First-principles data

a-In-Ga-O (cation ratio In:Ga = 3:1), In atom (neighbours O at 2.03, 2.10, 2.10, 2.20 and 2.34 Å; nearest metal Ga at 3.19 Å; 2.36 Å from the defect) at an O vacancy (charge +2; the missing O was bonded to 2 In and 2 Ga; nearest metals Ga at 2.2 Å, Ga at 2.3 Å, In at 2.3 Å, In at 2.4 Å and Ga at 3.6 Å) by r²SCAN (remark: not checked against measurements; a learned potential made the glass; without the cell's charged background, about 0.2 eV higher per unit of positive charge; with the core hole its sign may differ) -> ΔE$_B$(In 1s, initial state) with respect to the pristine-film In average 0.48 eV, change in the atom's initial-state In 1s binding energy on introducing the defect 0.52 eV
a-In-Ga-O (cation ratio In:Ga = 2:1), In atom (bonded to 5 O; to 6 O without the defect; 2.13 Å from the defect) at an O vacancy (charge 0; the missing O was bonded to 3 In and 1 Ga; nearest metals In at 2.0 Å, In at 2.1 Å, In at 2.1 Å, Ga at 2.3 Å and Ga at 4.0 Å) by r²SCAN (remark: not checked against measurements; a learned potential made the glass; it may ionize in a larger cell; with the core hole its sign may differ) -> ΔE$_B$(In 1s, initial state) with respect to the pristine-film In average 0.09 eV, change in the atom's initial-state In 1s binding energy on introducing the defect 0.39 eV